- a-Si₃N₄ surface bearing 4.3 NH₂ groups and 4.3 NH groups per nm², reaction [C6H5S]* + Mo(CO)6 → [C6H5S]Mo(CO)5* + CO at a full inhibitor layer of benzenethiol (bound by PhSH + NH2* → C6H5S* + NH3; 3.4 per nm²), 1.16 nm² cell: rev-vdW-DF2//r2SCAN+rVV10 (remark: not checked against measurements; its edge-sharing tetrahedra may be unusually reactive; one patch of a glass that a learned potential made; the separated products may be too high; the slab has a lower form) reaction energy (from the separated reactants to the separated products) 1.90 eV
- InGaZnO₄ (amorphous), O atom (bonded to 2 In, 1 Ga and 1 Zn; 3.63 Å from the defect) at an O vacancy (charge +2; the missing O was bonded to 3 In and 1 Zn; nearest metals In at 2.2 Å, In at 2.4 Å, Zn at 2.5 Å, In at 2.5 Å and Zn at 3.1 Å): HSE06 on r2SCAN geometries (remark: such values missed their lab check; a learned potential made the glass) quadrupole coupling C_Q of ¹⁷O -3.06 MHz
- Al,Sc-codoped polar orthorhombic (Pca2_1) HfO₂ with Al on 6.25% and Sc on 6.25% of the cation sites and compensating vacancies on 3.12% of the O sites, stress-free, one quasi-random Hf28Al2Sc2O62 cell, single domain, axis 1 the long one and 3 along the polarization as counted from fluorite: LDA (remark: not checked against measurements; the polar phase is strongly distorted) elastic constant C11 344 GPa, elastic constant C22 407 GPa, elastic constant C33 411 GPa, elastic constant C23 142 GPa, elastic constant C13 108 GPa, elastic constant C12 138 GPa
- reaction RuCp2* → Ru(Cp)* + (Cp)* on Ru(0001) precovered with 7.5 H per nm², 1.59 nm² cell: RPBE//rev-vdW-DF2 (remark: DFT didn't follow the whole path; the reactant is unbound in this method, so this means little) activation barrier from the adsorbed reactant 1.67 eV